DFT results

formula & system & functional & germanium–silicon separation along the bond to the leaving group [Å] & absolute value of the imaginary frequency [cm⁻¹] \\
\hline
second transition state in the aqueous oxidation of the Ge-Si bond of Ge(OH)F2-SiH3 (a cluster model of SiGe) by peracetic acid & 3 further explicit waters, etchant at 1 mol/L, multistep oxidation; at this point: 2 H transfers & B3LYP-D4/C-PCM & 4.498 & 472 \\